Simulation summary

crystal  symmetry  functional  imaginary part of the dielectric constant due to interband transitions at 3 eV  imaginary part of the dielectric constant due to interband transitions at 5 eV
lanthanum gold germanide (LaAu2Ge2)  I4/mmm, #139  r2SCAN meta-GGA  15  8.2